Simulation summary

compound & case & theory & remark & number of tail bonds in the gauche conformation [per cell] & average number of molecule–surface bonds [per molecule] & mean d(N_mol–Sn_surf) [angstrom] \\
\hline
pristine (110) surface of rutile SnO2 & ordered monolayer of the amine C18H39N (R-NH2 → RNH2*, R = octadecyl), 3.11 molecules per nm², 2 per cell & rev-vdW-DF2 & sensitive to the slab's thickness & 0 & 1 & 2.30 \\